DFT results

When barium and molybdenum co-doped ZrO₂, antipolar orthorhombic phase (Pbca), at 6.25% and 6.25% of cation sites, respectively (0 GPa, Zr₂₈Ba₂Mo₂O₆₄ quasirandom supercell, single configuration) is calculated with PBEsol (remark: not checked against measurements; the monoclinic phase is strongly distorted), the ΔE vs. monoclinic (P2_1/c) is 21.8 meV per formula unit.